Calculated properties

| formula | symmetry | system | theory | calculated energy band gap [eV] | measured |
|---|---|---|---|---|---|
| tetragonal CrNi6Sn | P4/mmm | uniaxial ε_[001] = +2%, ε_⊥ = 0 | r²SCAN | 0.00 | - |
| alpha-TeO2 | P41212 | (001) biaxial strain, ε_∥ = +3%, ε_⊥ = 0 | HSE06 | 3.91 | unstrained TeO2 (P41212): optical gap 3.5 eV |